Na2HCl (space group R-3m) by DFT (PBEsol) -> formation enthalpy -0.99 eV per atom